DFT results

ordered Cd0.8Hg0.2S0.6Te0.4 in Cm, No. 8, Bi_Te (next to 2 Cd and 2 Hg), substitution level 1/6 by DFT-r2SCAN -> calculated highest occupied to lowest unoccupied eigenvalue gap 0.000 eV
In8N3P2As3 in Pm, No. 6 by HISS -> calculated highest occupied to lowest unoccupied eigenvalue gap 0.051 eV
ordered In0.5Ga0.25Al0.25Sb in P-4m2, No. 115, neutral Sb_In (site 3 of 3), 32-atom host supercell by DFT (LDA) -> calculated highest occupied to lowest unoccupied eigenvalue gap 0.000 eV
ordered Ga0.75Al0.25As0.75Sb0.25 in R3m, No. 160, P_As (site 2 of 3), substitution level 1/12 by MS1 (remark: doubtful: the cell isn't fully relaxed) -> calculated highest occupied to lowest unoccupied eigenvalue gap 0.175 eV
Cs2PtCl2Br2 in Pmm2, No. 25, neutral Pt_Br, 28-atom host supercell by r2SCAN+D3(BJ)-ATM -> calculated highest occupied to lowest unoccupied eigenvalue gap 0.600 eV
calcium dioxide (CaO2) in C2/c, No. 15, Y_Ca, dopant: Y, 25% by DFT-r2SCAN -> calculated highest occupied to lowest unoccupied eigenvalue gap 0.000 eV
TaTe4I in P-1, No. 2, P_Te (site 3 of 4), dopant: P, 12.5% by rVV10 -> calculated highest occupied to lowest unoccupied eigenvalue gap 0.000 eV
chalcopyrite CGSe, Pt_Cu, dopant: Pt, 25% by DFT-r2SCAN -> calculated highest occupied to lowest unoccupied eigenvalue gap 0.000 eV
Ga5Al2Sb7 in R3m, No. 160, neutral Al_Sb (site 6 of 7), 42-atom host supercell by r2SCAN+rVV10 -> calculated highest occupied to lowest unoccupied eigenvalue gap 0.000 eV
AgIBr2 in C2/m, No. 12 by PBEsol+D3(BJ) -> calculated highest occupied to lowest unoccupied eigenvalue gap 0.000 eV
hexagonal GST147, Nb_Sb (site 2 of 2), substitution level 1/16 by DFT-HSE06 (remark: doubtful) -> calculated highest occupied to lowest unoccupied eigenvalue gap 0.142 eV
CuHgF5 in C2/m, No. 12 by HSE03 -> calculated highest occupied to lowest unoccupied eigenvalue gap 2.087 eV, largest local magnetic moment (spin contribution) 1.277 Bohr magnetons
Mg2Hg5Te7 in Cm, No. 8, neutral V_Mg (site 2 of 2), 42-atom host supercell by vdW-DF3-opt2 -> calculated highest occupied to lowest unoccupied eigenvalue gap 0.000 eV
Ga6AlP4As3 in Imm2, No. 44, neutral As_Ga (site 2 of 6), 28-atom host supercell by AM05 -> calculated highest occupied to lowest unoccupied eigenvalue gap 0.000 eV
Sr2SnO4 in P42/ncm, Re substituting for Sn, 1 in 4 by DD-r2SCANH -> calculated highest occupied to lowest unoccupied eigenvalue gap 3.832 eV, net magnetic moment of the simulation cell (spin only) 3 Bohr magnetons, largest local magnetic moment (spin contribution) 1.779 Bohr magnetons
α′-digallium trisulfide in Cc, No. 9, Ge_S (site 1 of 3), substitution level 1/24 by DFT-HSE06 -> calculated highest occupied to lowest unoccupied eigenvalue gap 1.481 eV
ordered In0.5Ga0.5As0.5Sb0.5 in P2221, No. 17 by DFT-HSE06 -> calculated highest occupied to lowest unoccupied eigenvalue gap 0.159 eV
α-elemental boron in R-3m, No. 166, Te_B (6-fold site), substitution level 1/48 by DFT (LDA) -> calculated highest occupied to lowest unoccupied eigenvalue gap 0.000 eV
Ga15SeN16 in R3m, No. 160 by PBEsol+D3(BJ) -> calculated highest occupied to lowest unoccupied eigenvalue gap 0.295 eV
AgH3NBr in P21/m, Pb substituting for Ag, 1 in 8 by DD-PBE0 -> calculated highest occupied to lowest unoccupied eigenvalue gap 2.150 eV, net magnetic moment of the simulation cell (spin only) 1 Bohr magnetons, largest local magnetic moment (spin contribution) 0.191 Bohr magnetons
Hg4STe3 in R3m, Cd substituting for Hg (site 4 of 4), 1 in 16 by WC -> calculated highest occupied to lowest unoccupied eigenvalue gap 0.000 eV
Hf2TiSiO8 in Cmm2, No. 35, neutral V_O (site 3 of 4), 24-atom host supercell by DFT-HSE06 -> calculated highest occupied to lowest unoccupied eigenvalue gap 2.124 eV, net magnetic moment of the simulation cell (spin only) 2 Bohr magnetons, largest local magnetic moment (spin contribution) 0.877 Bohr magnetons
ordered Hf0.5Zr0.5S1.5Te0.5 in P2/m, No. 10, neutral S_Te, 24-atom host supercell by HSE06+D3(BJ) -> calculated highest occupied to lowest unoccupied eigenvalue gap 0.092 eV
Rb2LiTiCl6 in P-3m1, No. 164, neutral Ti_i, 30-atom host supercell by LC-ωPBE -> calculated highest occupied to lowest unoccupied eigenvalue gap 5.264 eV, net magnetic moment of the simulation cell (spin only) 5 Bohr magnetons, largest local magnetic moment (spin contribution) 1.619 Bohr magnetons